Computed values

Compound	Case	Theory	Remark	Result
α-cristobalite SiO$_{2}$(101) surface with 4.9 single silanol groups per nm²	C atom (in C4H11GaN2; bonded to 3 H and N; one of 3 alike) of the adsorbed product of the step O-Ga(NMe2)2* + H → O-Ga(NMe2)(NMeCH2)* + H2 (earlier: Ga(NMe2)3 monomer binds at O-H and loses NMe2 as HNMe2), coverage 0.61 per nm²	r²SCAN+rVV10	the product may have lower forms	C-H bond length (min) 1.09 angstrom; largest bonded C–H distance 1.10 angstrom; C-N bond distance 1.47 angstrom; vertical offset Δz from the highest non-H atom of the pre-adsorption surface 2.8 angstrom
a-Al$_{2}$O$_{3}$ (7.2 OH/nm²)	C atom (bonded to 2 H, N and C; one of 6 alike) of intact adsorbed Ta(NtBu)(NEt2)3, coverage 0.45 per nm²	r²SCAN+rVV10	one small patch, and a learned potential made the glass; the surface is metastable, as it has a lower form; at best metastable, as a reacted form is lower	C-H bond length (min) 1.09 angstrom; largest bonded C–H distance 1.10 angstrom; C-N bond distance 1.46 angstrom; d(C–C) 1.53 angstrom; vertical offset Δz from the highest non-H atom of the pre-adsorption surface 1.5 angstrom
pristine p(2×2)-reconstructed Si(100) with buckled dimers	C atom (bonded to 2 H, N and C; one of 4 alike) of intact adsorbed SiH2(NEt2)2, coverage 0.42 per nm²	r²SCAN+rVV10	partly dissociated, with a bond stretched by over 18%; at best metastable, as a reacted form is lower	C-H bond length (min) 1.09 angstrom; largest bonded C–H distance 1.10 angstrom; C-N bond distance 1.49 angstrom; d(C–C) 1.52 angstrom; vertical offset Δz from the highest non-H atom of the pre-adsorption surface 1.3 angstrom
a-HfO$_{2}$ with F coverage of 6.7 nm⁻²	C atom (bonded to 3 H and N; one of 8 alike) of intact adsorbed Hf(NMe2)4, coverage 0.84 per nm²	r²SCAN+rVV10	one small patch, and a learned potential made the glass; the surface is metastable, as it has a lower form	C-H bond length (min) 1.09 angstrom; largest bonded C–H distance 1.10 angstrom; C-N bond distance 1.45 angstrom; vertical offset Δz from the highest non-H atom of the pre-adsorption surface 2.1 angstrom
bare Co(0001) slab	C atom (bonded to 2 H, N and C; one of 3 alike) of intact adsorbed NEt3, coverage 1.19 per nm²	r²SCAN+rVV10	-	C-H bond length (min) 1.09 angstrom; largest bonded C–H distance 1.10 angstrom; C-N bond distance 1.49 angstrom; d(C–C) 1.51 angstrom; vertical offset Δz from the highest non-H atom of the pre-adsorption surface 3.3 angstrom
clean NiSi(010) (Pnma setting, b the shortest axis)	C atom (bonded to 3 H and N; one of 8 alike) of intact adsorbed Hf(NMe2)4, coverage 0.44 per nm²	r²SCAN+rVV10	the thin slab distorts; the surface is metastable, as it has a lower form; partly dissociated, with a bond stretched by over 18%	C-H bond length (min) 1.09 angstrom; largest bonded C–H distance 1.10 angstrom; C-N bond distance 1.46 angstrom; vertical offset Δz from the highest non-H atom of the pre-adsorption surface 4.9 angstrom
bare Mo(110) slab	C atom (in C8H21N2Si; bonded to 3 H and C; one of 6 alike) of reacted SiH2(NHtBu)2 (split into C8H21N2Si (on Mo) and H (on Mo)), coverage 0.65 per nm²	r²SCAN+rVV10	other products may be lower	C-H bond length (min) 1.09 angstrom; largest bonded C–H distance 1.10 angstrom; d(C–C) 1.52 angstrom; vertical offset Δz from the highest non-H atom of the pre-adsorption surface 3.3 angstrom
bare Cu(111)	C atom (bonded to 3 H and C; one of 3 alike) of intact adsorbed tBuOH, coverage 1.14 per nm²	r²SCAN+rVV10	-	C-H bond length (min) 1.09 angstrom; largest bonded C–H distance 1.10 angstrom; d(C–C) 1.52 angstrom; vertical offset Δz from the highest non-H atom of the pre-adsorption surface 3.3 angstrom